{"formula": "Co1 In5 Zr1", "sg": "P4/mmm", "xc": "r2SCAN", "⟨q_Bader⟩(Zr) [e]": 1.20, "⟨q_Bader⟩(Co) [e]": -0.47, "⟨q_Bader⟩(In) [e]": -0.15}
{"formula": "La1 Mg3 Pt1", "sg": "P2_1/m", "xc": "r2SCAN", "bare plasma frequency ω_pl [eV]": 3.44, "RMS Fermi velocity [×10⁵ m/s]": 4.80, "ρλ [×10⁻¹⁶ Ω m²]": 21.5, "smallest intraband plasma frequency [eV]": 2.84, "plasma frequency along the direction where it is highest [eV]": 4.00, "electrical resistivity times electron mean free path (ρ·λ) for transport along the best axis [×10⁻¹⁶ Ω m²]": 17.0}
{"formula": "Ir3 Mg2 Ni1 Sn4", "sg": "P-4m2", "xc": "r2SCAN", "R at λ = 450 nm [%]": 48, "R at λ = 550 nm [%]": 58, "R at λ = 633 nm [%]": 60, "R at λ = 650 nm [%]": 60}
{"formula": "As1 Ce1 F1 O4", "sg": "Pnma", "xc": "r2SCAN", "⟨q_Bader⟩(Ce) [e]": 2.59, "⟨q_Bader⟩(As) [e]": 2.88, "⟨q_Bader⟩(O) [e]": -1.19, "⟨q_Bader⟩(F) [e]": -0.72}